rhombohedral magnesium hexafluorostannate (No. 148); HSE06; heat of formation -3.05 eV/atom
tetragonal Ti3Cu4 (No. 139), ε_[001] = -0.8%, uniaxial; r2SCAN; magnetic moment per atom 0.07 μB/atom
cubic KYHfTiO6 (No. 216), 4 GPa; HSE06; conduction-band effective mass 0.50 m₀
KAgZn2F6 (P4/mmm); rSCAN (remark: doubtful: it includes the strain energy of another functional's geometry); heat of formation -2.40 eV/atom
monoclinic Hf2TiTaO8 (No. 12); PET-OMat-S (machine-learned potential); arithmetic mean of the Voigt and Reuss shear moduli 96.98 GPa; Young's modulus (Voigt–Reuss–Hill average) 251.9 GPa; polycrystalline Poisson's ratio ν (Hill average) 0.299; polycrystalline P-wave velocity 6.441 km/s; aggregate shear-wave velocity V_S 3.451 km/s; Debye temperature from elastic wave velocities 499.4 K
monoclinic NbPdNi2Si4 (No. 6); PBEsol; V/N 13.1 Å3/atom
monoclinic Zr4SnS10 (No. 12); LDA; conduction-band effective mass 0.57 m₀
TlAt (Fm-3m); HLE17; conduction-band effective mass 0.33 m₀
tetragonal sodium aluminum fluoride (No. 139), 5 GPa; DD-PBE0; calculated minimum direct band gap 12.01 eV
hexagonal LiLaPd (No. 189), keeping the MgLaPd lattice; r2SCAN; density of states within about 0.2 eV of the Fermi energy 0.592 states/eV per atom
MgTa2B6 (P6/mmm); PBEsol; lowest optical phonon frequency at Γ (imaginary shown as negative) 179.2 cm-1
monoclinic Ni2Pd (No. 10); MACE-MPA-0 (machine-learned potential); V/N 12.5 Å3/atom
trigonal Mo3Se2Te4 (No. 156); r²SCAN+D3(BJ); a-axis length 3.453 Å; c-axis length 21.27 Å; crystallographic density D_x 7.227 g cm⁻³; mean nearest-neighbor separation 2.657 Å
Hf4Pd5In (P4/mmm); r2SCAN; density of states within about 0.2 eV of the Fermi energy 0.704 states/eV per atom; arithmetic mean of the Voigt and Reuss shear moduli 36.04 GPa; Young's modulus (Voigt–Reuss–Hill average) 99.69 GPa; elastic stiffness c11 178.5 GPa; elastic stiffness c12 128.4 GPa; elastic stiffness c13 121.6 GPa
C10H4Br2N4S4 (P21/c); HSE06+D3(BJ); calculated band gap 1.83 eV
orthorhombic lead iron tantalate (No. 25), ε_[001] = +1%, uniaxial; r2SCAN (remark: not the ground state); magnetic moment per atom 0.50 μB/atom